Simulation summary

compound, symmetry, case, method, remark, result
RuCoIrSi₆, I4mm, -, GGA-PBEsol, doubtful: it includes the strain energy of another functional's geometry, ΔHf -0.43 eV per atom
GeSi5, Pmma, at 4.5 GPa, HSEsol, -, calculated E_gap 1.06 eV
Cu₆GaSn, Pmm2, -, PET-OMAD-S (machine-learned potential), -, bulk modulus B 124 GPa
BiS₂, P-3m1, -, PET-OMat-S (machine-learned potential), doubtful: it includes the strain energy of another functional's geometry, energy relative to the C2/m phase 252.2 meV atom⁻¹